- double perovskite ScSr2SbO6 (P21/c), Sb vacancy, in the growth that favours it most: r2SCAN with HSE06 band edges (remark: further charges may be stable) formation energy with Fermi level at valence band top (charge -3) 13.69 eV, formation energy with Fermi level at valence band top (charge -4) 15.45 eV, formation energy with Fermi level at valence band top (charge -5) 17.79 eV
- ordered Hf0.5Ti0.5S2 (C2/m), (100) surface plane, terminated by 2 S, with HfTi beneath, from the bulk band edges: r2SCAN+rVV10 ionization energy 6.38 eV
- trirutile Ta2MgO6, interstitial Mg: r2SCAN with HSE06 band edges (remark: further charges may be stable) emission width at 300 K (hole capture at charge +1) 0.72 eV
- AlF3 (Pm-3m), (100) surface plane, terminated by half a layer of F, with AlF2 beneath, from the bulk band edges: DFT-HSE06 ionization energy 13.27 eV
- TbPO4 (I41/amd), Mg on Tb's site: r2SCAN with HSE06 band edges (remark: further charges may be stable) emission width at 300 K (electron capture at charge 0) 0.75 eV
- Sc12Fe6Sn (Im-3), neutral Sc vacancy, Sc-rich: DFT-r2SCAN defect formation energy 0.64 eV
- Cu10Te4S13 (Cm), Nb incorporated on the Te sublattice, site 2a at 0.7 0 0.47: r2SCAN with HSE06 band edges (remark: further charges may be stable) transition level above valence band (+1/0) 1.11 eV, transition level below conduction band (+1/0) 0.14 eV
- SrCuScSe3 (P21/m), Pr on Sr's site: DFT-HSE06 (remark: 4f levels left out) transition level above valence band (+1/0) 1.27 eV, transition level below conduction band (+1/0) 0.03 eV
- C12H12F4O8Zn (P-1), (01-1) surface plane, terminated by half a layer of H, with H beneath, from the bulk band edges: r2SCAN+rVV10 electron affinity 2.61 eV
- CrScY2S6 (P21/c), (10-1) surface plane, S-terminated, with S and S beneath, from the bulk band edges: DFT-r2SCAN electron affinity 4.43 eV
- BiGaTeO6 (P312), N on O's site: DFT-HSE06 transition level above valence band (0/-1) 1.12 eV, transition level below conduction band (0/-1) 2.47 eV
- baddeleyite-type HfO2, defect pair of a Hf vacancy and F incorporated on the O sublattice: DFT-r2SCAN (remark: the host may rearrange around F_O–v_Hf(-1)) metastable transition level above valence band (-1/-2) 0.98 eV
- KMnF4·H2O (C2/c), (10-1) surface plane, H-terminated, with HO beneath: r2SCAN+U surface energy 0.23 J/m2
- MoBi14O24 (P1), (1-11) surface plane, BiO-terminated, with Bi2O2 beneath, from the bulk band edges: DFT-r2SCAN ionization energy 5.41 eV
- zinc blende BeTe, Sb incorporated on the Te sublattice, in the growth that favours it most: r2SCAN with HSE06 band edges (remark: further charges may be stable) formation energy with Fermi level in mid gap 0.43 eV
- CdSnAs1.5P0.5 (I-42d), random substitutional alloy: r2SCAN+rVV10 volume 27.2 Å³/atom